First-principles data

At the r²SCAN level, orthorhombic MgLiGe (space group Pmmn) shows a mean Bader charge on lithium atoms of 0.85 e, a mean Bader charge on magnesium atoms of 1.55 e and a mean Bader charge on germanium atoms of -2.40 e.